When IrRh2MgO6 (space group R3) is calculated with r²SCAN, the vibrational Helmholtz free energy at 50 K is 74 meV atom⁻¹, the vibrational Helmholtz free energy at 100 K is 73 meV atom⁻¹, the vibrational Helmholtz free energy at 200 K is 67 meV atom⁻¹, the vibrational Helmholtz free energy at 298 K is 54 meV atom⁻¹, the vibrational Helmholtz free energy at 600 K is -20 meV atom⁻¹ and the vibrational Helmholtz free energy at 1000 K is -172 meV atom⁻¹.
When holes in GaInAg2Se4 (space group I-4) is calculated with r²SCAN+SOC (remark: The undoped crystal's own electrons and holes change the coefficient by 10 μV/K or more up to 10¹⁸ per cm³ at 600 K and up to 10¹⁹ at 900 K, and the second set's often at heavier doping and lower temperature too. Those values, of which some even have their sign reversed, hang on the gap, and on giving electrons and holes the same relaxation time. r2SCAN usually makes a gap too narrow. HSE06 gives these bands a gap of 1.15 eV), the thermopower S with 1e+18 carriers/cm³ at room temperature is 458 μV K⁻¹, the thermopower S with 1e+19 carriers/cm³ at room temperature is 272 μV K⁻¹, the thermopower S with 1e+20 carriers/cm³ at room temperature is 137 μV K⁻¹ and the thermopower S with 1e+21 carriers/cm³ at room temperature is 59 μV K⁻¹.
We ran r²SCAN+rVV10 on BaHI (barium hydride iodide) (space group P4/nmm) and found that its Ba–H nearest-neighbor distance is 2.71 angstrom and its H–I nearest-neighbor distance is 3.52 angstrom.
We ran r²SCAN on Ni2ScLaSi2 (space group P-3m1) and found that its TCR at room temperature is 0.36 % per K, its specific electrical resistance at 77 K is 5.1 μΩ·cm, its ρ_wire (8 nm, 300 K, best of three axes) is 45 μΩ·cm, its current-weighted average electron MFP ⟨ℓ⟩ at room temperature is 6.0 nm, its transport relaxation time τtr (Drude model, 300 K) is 10 fs and its electronic thermal conductivity κe at room temperature estimated using the Wiedemann-Franz law is 23 W m-1 K-1.